First-principles data

| Crystal | Space group | Case | Method | Result |
|---|---|---|---|---|
| tetragonal TaRuCo2 | I4/mmm, No. 139 | - | MVS | electronic density of states near the Fermi level (within about 0.2 eV) 0.843 states/eV per atom; mean magnitude of the group velocity on the Fermi surface 2.944 10⁵ m/s |
| tetragonal Ti2Nb2MoNi | P4mm, No. 99 | (110)-plane biaxial strain: +1.5% | EV93 | electronic density of states near the Fermi level (within about 0.2 eV) 1.055 states/eV per atom |
| rhombohedral PdPt2Sb2 | R-3m, No. 166 | uniaxial strain ∥ [11-20]: -1% | WC | electronic density of states near the Fermi level (within about 0.2 eV) 0.376 states/eV per atom |
| trigonal Pt2Al3 | P-3m1, No. 164 | uniaxial strain ∥ [11-20]: -1% | LAK | electronic density of states near the Fermi level (within about 0.2 eV) 0.161 states/eV per atom |